Computed values

AM05 run on InTe (Fm-3m), Sb substituting for In, 12.5% Sb (remark: doubtful: the k-mesh, or the interpolation on it, may be too coarse) finished: density of states within about 0.4 eV of the Fermi level = 0.453 states/eV per atom
HSE run on NbIrCu4 (F-43m), neutral Cu-on-Ir antisite, 24-atom cell finished: density of states within about 0.4 eV of the Fermi level = 0.308 states/eV per atom
r²SCAN run on Mg4ScZn5 (P4/mmm, No. 123) (remark: doubtful) finished: density of states within about 0.4 eV of the Fermi level = 0.371 states/eV per atom
GGA-PBEsol run on V4In2CN (P-3m1, No. 164), silicon substitutional on carbon (Si_C), sublattice concentration 1/4 finished: density of states within about 0.4 eV of the Fermi level = 0.805 states/eV per atom
r²SCAN+SOC run on YPd2Sb (P6_3/mmc, No. 194), neutral antimony vacancy (V_Sb), 32-atom host supercell finished: density of states within about 0.4 eV of the Fermi level = 0.537 states/eV per atom
DFT-LDA run on Sc4SbTe2S2 (C2/m, No. 12) finished: density of states within about 0.4 eV of the Fermi level = 0.350 states/eV per atom
HSEsol run on CaMgSn6 (P4/mmm, No. 123), neutral tin vacancy (V_Sn) (next to 2 Ca, 2 Mg and 8 Sn), 32-atom host supercell finished: density of states within about 0.4 eV of the Fermi level = 0.411 states/eV per atom
GGA-PBEsol run on AgCu4Sn (F-43m, No. 216), neutral silver vacancy (V_Ag), 24-atom host supercell finished: density of states within about 0.4 eV of the Fermi level = 0.395 states/eV per atom
r²SCAN+rVV10 run on ZrPdNiSn (F-43m, No. 216) finished: density of states within about 0.4 eV of the Fermi level = 0.471 states/eV per atom
r²SCAN run on Au8Ag3In2 (Cmmm), neutral Ag-on-In antisite, 26-atom cell finished: density of states within about 0.4 eV of the Fermi level = 0.291 states/eV per atom
GGA-PBEsol run on Mn3Ni (Fmmm, No. 69), aluminum substitutional on nickel (Al_Ni), sublattice concentration 1/8 (remark: doubtful) finished: density of states within about 0.4 eV of the Fermi level = 1.016 states/eV per atom, spin polarisation near the Fermi level = 8.52 %, net spin moment of the cell = 9.413 μB, largest spin moment on one atom = 1.866 μB
vdW-DF-C09 run on Zr4MnRh3 (P4/mmm, No. 123), tantalum substitutional on zirconium (Ta_Zr) (8-fold site), sublattice concentration 1/16 finished: density of states within about 0.4 eV of the Fermi level = 0.838 states/eV per atom